DFT results

Formula & Symmetry & Case & Functional & Remark & Result \\
\hline
lanthanum- and gadolinium-doped Pca2_1 HfO₂ with the two dopants on 3.12% and 3.12% of the cation sites respectively and 1.56% of the O sites vacant for charge compensation & - & fully relaxed at zero stress, one Hf₃₀LaGdO₆₃ special quasirandom structure, uniform switching path that exchanges the polar and spacer layers & r2SCAN & not checked against measurements; another path to the same state is lower & barrier height for polarization switching 64.5 meV per formula unit \\
Nb₄N₃ & #139 & Co_Nb center, most stable of the symmetry-inequivalent sites & r2SCAN & - & Co Bader charge 0.54 e; magnetic moment on the Co atom 1.96 Bohr magnetons; Ω_rel -2.5 Å3; minimum Co-N distance 2.21 Å; minimum Co-Nb distance 2.84 Å \\
InF3(01-12) & - & ligand transfer F* + AlCl(CH3)2 → Cl* + AlF(CH3)2, which hands Cl to a top In atom (originally bonded to 6 F), 1.17 nm² cell & r²SCAN+rVV10 & other bonds change too & ΔE_ZPE for the reaction, from isolated reactants to isolated products 0.00 eV \\
Ni3Si & Pm-3m & N migration by the interstitial mechanism, under 1 bar of N2, as if the solution stayed dilute and no compound formed & r²SCAN + harmonic transition-state theory & not checked against measurements; reaching this path from the most stable site may cost more & log₁₀ of the permeability Φ (atoms m⁻¹ s⁻¹) at 100 °C -24.9; log₁₀ of the permeability Φ (atoms m⁻¹ s⁻¹) at 400 °C -5.8; log₁₀ of the permeability Φ (atoms m⁻¹ s⁻¹) at 800 °C 3.2 \\